| crystal | space group | case | functional | result |
|---|---|---|---|---|
| CoCrRh2 | I4/mmm | - | DFT-r2SCAN | ΔEf 0.02 eV atom⁻¹ |
| (110) InRuSc2 surface | P4/mmm | 9.2 Å film | DFT-PBEsol | specific surface energy 1.62 J/m^2 |